First-principles data

compound & space group & system & functional & remark & result \\
\hline
breaking of the In-N bond in a cluster model of InN, In(OH)F(H$_{2}$O)-NHIn(OH)$_{2}$(H$_{2}$O), on reaction with HF$_{2}$⁻ in the aqueous phase & - & 3 further explicit waters, etchant at 1 mol/L, a path on which the metal first binds the new group & ωB97M-V/SMD//B3LYP-D4 & this method missed its lab check; includes the metal's uptake of water; the metal may hold too few waters; forms with a further bridge, which can be much lower, were left out & Gibbs energy of the reactant complex relative to the separated reactants (25 °C) -43.8 kJ/mol; Gibbs energy of the first transition state relative to the separated reactants (In-F forms, 25 °C) -22.0 kJ/mol; Gibbs energy of the first intermediate relative to the separated reactants (with the bond whole and a new group other than water on the metal, 25 °C) -68.2 kJ/mol; Gibbs energy of the second transition state relative to the separated reactants (In-F forms, 25 °C) -36.5 kJ/mol; Gibbs energy of the second intermediate relative to the separated reactants (with the bond whole and a new group other than water on the metal, 25 °C) -75.7 kJ/mol; Gibbs energy of the third transition state relative to the separated reactants (In-N breaks, 25 °C) -4.5 kJ/mol \\
bond scission of adsorbed CH$_{2}$OH that gives CHOH* and H* on iridium (211) & - & - & optB88-vdW//rev-vdW-DF2 & the same calculation in rev-vdW-DF2 missed its lab check; no saddle, as the path falls straight to the products & energy of the proposed path's top above the adsorbed reactant 0.25 eV \\
low-cristobalite SiO$_{2}$(101) surface with 4.9 F per 100 Å² & - & etch step (*O)3SiF + CHF3(g) → (*O)2SiF2 + *OCHF2 (CHF3 breaking the Si-O back bond), 1.63 nm² cell & HSE06-D3(BJ)//r2SCAN+rVV10 & - & theoretical gap of the thin slab with its surface states (before the step) 8.23 eV; highest occupied level of the slab (before the step, relative to vacuum) -10.3 eV; lowest unoccupied level of the slab (before the step, relative to vacuum) -2.07 eV; theoretical gap of the thin slab with its surface states (at the transition state) 3.61 eV; theoretical gap of the thin slab with its surface states (with the products adsorbed) 8.29 eV \\
clean (110) surface of RuAl & - & surface Ru atom (bonded to H, 6 Al and 4 Ru; 0.1 Å above the adsorbate-free surface's top heavy atom) beside reacted SiH(NMe2)3 (split into C6H18N3Si (on Ru) and H (on Ru)), coverage 1.00 per nm² & RPBE ΔSCF on r2SCAN+rVV10 geometries & its lab check passed, but had no case like this; other products may be lower & core-level Ru 3d5/2 binding-energy shift (relative to the substrate's own line) -0.09 eV \\
IGZO & P2/m & Au$_{Ga}$ center, with its cations ordered, in its lowest form at each charge & HSE & not checked against measurements & transition level above valence band (0/-1) 2.53 eV; pressure coefficient of the transition level's height above the valence band (0/-1) 11 meV/GPa; pressure coefficient of the transition level's depth below the conduction band (0/-1) 12 meV/GPa \\
isolated system of one neutral strontium atom and one neutral thallium atom & - & lowest electronic state found, relative to the separate atoms & scalar-relativistic ωB97M-V & not checked against measurements; lacks spin-orbit coupling, which matters here & interaction energy (1.1 Å apart) 179.5 eV; interaction energy (1.2 Å apart) 120.0 eV; interaction energy (1.3 Å apart) 81.85 eV; interaction energy (1.4 Å apart) 56.74 eV; interaction energy (1.5 Å apart) 39.87 eV; interaction energy (1.6 Å apart) 28.35 eV \\
single Cu impurity atom in glassy SiOₓ with x = 1.75 & - & charge +2, Fermi level at mid-gap, mean over cells' lowest sites & PBEsol on r2SCAN geometries & not checked against measurements; the glass is a bond-switching model; charge or spin leaves the guest in some cells & solution energy (against bulk Cu) 5.80 eV; solution energy (against a free Cu atom) 1.73 eV \\
bulk HfF4 & C2/c & etch reaction HfF4(s) + 4 C2H6(g) → Hf(C2H5)4(g) + 4 HF(g) & RPBE//r2SCAN+rVV10 & only r2SCAN+rVV10 has a lab check's verdict & overall reaction energy per atom removed 10.63 eV \\
product complex of the gas-phase ligand exchange Cu(P(CH3)3)(acac) + AlH3 → CuH(P(CH3)3) + AlH2(acac) & - & singlet; acac: acetylacetonate & PBE0-D3(BJ)//ωB97X-D3(BJ) & not checked against measurements & enthalpy at 298 K relative to the separated reactants -217.8 kJ/mol \\
magnesium- and zirconium-codoped wurtzite AlN, with 16.7% and 16.7% of cation sites occupied, respectively & - & (0001) film at +3% biaxial strain, one quasi-random Al32Mg8Zr8N48 cell & HSE06 on r2SCAN+rVV10 geometries & this method missed its lab check & theoretical band gap (counting any defect levels) 2.82 eV \\
reaction [GaF$_{4}$(H$_{2}$O)$_{2}$]⁻ (octahedral, singlet) → [GaF$_{4}$(H$_{2}$O)]⁻ (trigonal bipyramidal, singlet) in water & - & balanced by liquid water & ωB97M-V/SMD//B3LYP-D4 with no outer waters & not checked against measurements & standard Gibbs energy change at 25 °C -4.5 kJ/mol \\
otherwise H-terminated Si(110) & - & reaction SiH2Cl2(g) → SiH2Cl* + Cl* (dissociative adsorption) at two top atoms that surface each other across a trough (bare Si and bare Si), 1.25 nm² cell & transition-state theory on RPBE//r2SCAN+rVV10 & r2SCAN+rVV10 missed its lab check on barriers; a lower path may exist & log10 of the rate of crossing the barrier in s⁻¹ (from the gas at 1 Torr, per free site, 400 °C) -3.5; log10 of the rate of crossing the barrier in s⁻¹ (from the gas at 1 Torr, per free site, 600 °C) -2.3; log10 of the rate of crossing the barrier in s⁻¹ (from the gas at 1 Torr, per free site, 800 °C) -1.5; log10 of the rate of crossing the barrier in s⁻¹ (from the gas at 1 Torr, per free site, 1000 °C) -0.9 \\